{"compound": "single Ir atom on suspended pristine single-layer h-BN, 6% biaxial tension applied", "system": "at the transition state for passing through", "method": "r2SCAN+rVV10", "structural deformation energy of the sheet [eV]": 8.26}
{"compound": "one Ru atom on a free-standing h-BN sheet, one layer thick, with a 21.8° grain boundary built from 5-7 dislocation cores with N-N bonds", "system": "at the transition state for passing through", "method": "r2SCAN+rVV10", "remark": "the highest hop lies on one face, not in the crossing", "structural deformation energy of the sheet [eV]": 1.76}